According to r2SCAN, K4WO5 in I4 (+2% biaxial strain in the (110) plane) has a strain energy of 1.561 meV atom⁻¹ and a mean in-plane normal stress in the tension-positive convention of 0.643 GPa.

At the r2SCAN level, Zn2In2GaGe in P-1 (P-1 order with 33% unlike pairs) shows a ρ_calc of 6.996 g cm⁻³, an average nearest-neighbor distance ⟨dNN⟩ of 2.678 Å, an a-axis lattice constant of 5.394 Å, a lattice constant b of 6.359 Å and a cell length c of 7.635 Å.

At the r2SCAN level, Co1 Pd3 in No. 194 shows a ρ_calc of 11.04 g cm⁻³, an average nearest-neighbor distance ⟨dNN⟩ of 2.681 Å, an a-axis lattice constant of 5.426 Å, a cell length c of 4.461 Å and an average Pd-site bond length (12 nearest neighbors) of 2.722 Å.

According to r2SCAN, In5AlP3Sb3 in Amm2 (+2.4% uniaxial strain along [010]) has a theoretical band-gap energy of 0.00 eV.

At the HSE06 level, Mo2 Ta5 in No. 12 shows a bulk modulus B of 223 GPa.

According to HSE06, Mg7P3 in P63mc has an E_form of -0.39 eV/atom.

At the r²SCAN+rVV10 level, TiNi2Zn3 in P4/mmm shows a density of electronic states g(E) within roughly 0.2 eV on either side of the Fermi level of 0.666 states/eV per atom.

At the HSE06 level, Rb3BiAs6Se12 in P-3 shows a theoretical lowest direct bandgap of 2.396 eV and a direction-averaged hole mass mh (harmonic mean) of 2.031 m_0.